Simulation summary

compound; symmetry; theory; real part of the dielectric function at 633 nm; imaginary relative permittivity (2nk) at 633 nm
Ir2AgZn9; P4/mmm, No. 123; DFT-r2SCAN; -11; 15
ScZrGa; P63/mmc; DFT-r2SCAN; 2.3; 18
Ba2PdBi6; P-3m1, No. 164; r2SCAN+rVV10; -10; 20
PdAg6Zn10; P-31m, No. 162; DFT-r2SCAN; -17; 16
ScPtSi3; Cmmm; DFT-r2SCAN; 4.1; 19
AgInSe2 (AISe); P3m1, No. 156; r2SCAN+rVV10; 8.0; 2.0
Ti2NbAl5; I4/mmm, No. 139; DFT-r2SCAN; 3.6; 26
RhInSn2; Cmcm; DFT-r2SCAN; -1.2; 29
ScTiZn6; P-6m2, No. 187; DFT-r2SCAN; -1.2; 17
Nb2PdSe2S4; C2/m; r2SCAN+rVV10; 11; 8.1
Y2CuAg; P4/mmm, No. 123; DFT-r2SCAN; -3.1; 5.9
Sr2Ni2Ir; Immm, No. 71; DFT-r2SCAN; -0.24; 16
YAmN2; R-3m, No. 166; DFT-r2SCAN; 4.7; 5.2
La4SnAsS2; P2/m; r2SCAN+rVV10; 5.3; 7.5
Sc6SnP2Se3; C2/m; DFT-r2SCAN; 3.6; 11
Y2IrAgGa4; Amm2; DFT-r2SCAN; 2.1; 19